{"formula": "(001)-oriented MgCa4 surface", "sg": "P-421c", "case": "11.5 Å thin film", "xc": "HSE", "remark": "doubtful: the k-mesh, or the interpolation on it, may be too coarse", "work function [eV]": 2.81}
{"formula": "(001)-oriented Pd5Pt2 surface", "sg": "C2/m", "case": "18.2 Å thin film", "xc": "HSE12s", "work function [eV]": 4.79}
{"formula": "(110)-oriented Ni3Ti2Si4 surface", "sg": "Cmce", "case": "4.7 Å thin film", "xc": "GGA-PBEsol", "work function [eV]": 4.75}
{"formula": "(110)-oriented MoTaO4 surface", "sg": "I41md", "case": "9.7 Å thin film", "xc": "DFT-LDA", "work function [eV]": 5.37}
{"formula": "(100)-oriented AuPd surface", "sg": "Pmma", "case": "9.3 Å thin film", "xc": "GGA-PBEsol", "work function [eV]": 5.41}
{"formula": "(101)-oriented Sn2Ir2Ba surface", "sg": "I4/mmm", "case": "8.3 Å thin film", "xc": "GGA-PBEsol", "work function [eV]": 3.65}
{"formula": "(100)-oriented Rh2LaP2 surface", "sg": "P4/nmm", "case": "10.4 Å thin film", "xc": "HSE", "remark": "doubtful", "work function [eV]": 3.94}
{"formula": "(11-20)-oriented MgB surface", "sg": "R-3m", "case": "9.4 Å thin film", "xc": "GGA-PBEsol", "work function [eV]": 3.99}
{"formula": "(10-11)-oriented Ti6NO surface", "sg": "P-31c", "case": "8.0 Å thin film", "xc": "r²SCAN", "work function [eV]": 3.22}
{"formula": "NbS2", "sg": "P-6m2", "case": "sheet, 3 layers", "xc": "v2-sregTM", "work function [eV]": 6.23}
{"formula": "(010)-oriented In5Hf6Sb surface", "sg": "Cmmm", "case": "13.2 Å thin film", "xc": "GGA-PBEsol", "work function [eV]": 3.92}
{"formula": "(010)-oriented MoWGeSi3 surface", "sg": "Cmcm", "case": "7.9 Å thin film", "xc": "GAM", "work function [eV]": 4.28}
{"formula": "(100)-oriented Nb2TaSi2 surface", "sg": "P4/mbm", "case": "6.7 Å thin film", "xc": "GGA-PBEsol", "work function [eV]": 4.39}
{"formula": "Sn4AuCo", "case": "(10-10) thin film, around 8 Å thick, {211} surface in the parent cubic setting, substitutional In on the outermost Sn sites", "xc": "GGA-PBEsol", "remark": "doubtful: a label or description may not fit the structure that was computed", "work function [eV]": 4.29}
{"formula": "Sc6ZnBi2", "sg": "P-62m", "case": "(10-10) surface, 13.5 Å film", "xc": "GGA-PBEsol", "work function [eV]": 3.45}
{"formula": "(100)-oriented GaInBSb3 surface", "sg": "Imm2", "case": "6.2 Å thin film", "xc": "r²SCAN", "remark": "doubtful", "work function [eV]": 4.73}
{"formula": "Ag2Te3", "sg": "Immm", "case": "(010) surface, 8.7 Å film", "xc": "HSE", "remark": "doubtful", "work function [eV]": 3.85}
{"formula": "(11-20)-oriented SrBaF2 surface", "sg": "R-3m", "case": "4.4 Å thin film", "xc": "r2SCAN+SOC", "work function [eV]": 2.13}
{"formula": "(110)-oriented GaZnMg4 surface", "sg": "P4/mmm", "case": "6.9 Å thin film", "xc": "GGA-PBEsol", "work function [eV]": 3.89}
{"formula": "(010)-oriented Rh2Ta surface", "sg": "Cmcm", "case": "11.9 Å thin film", "xc": "HSE", "work function [eV]": 4.60}
{"formula": "(010)-oriented LaSrO4 surface", "sg": "Cm", "case": "6.1 Å thin film", "xc": "r²SCAN", "work function [eV]": 4.35}
{"formula": "(101)-oriented Sn2Ni4Ca surface", "sg": "I4/mcm", "case": "13.6 Å thin film", "xc": "r2SCAN+rVV10+SOC", "work function [eV]": 4.01}
{"formula": "(001)-oriented Ga2In2La3 surface", "sg": "C2/m", "case": "7.8 Å thin film", "xc": "BLYP", "work function [eV]": 2.32}
{"formula": "Co2NiAl3", "sg": "P4/mmm", "case": "(110) surface, 8.0 Å film", "xc": "GGA-PBEsol", "work function [eV]": 4.88}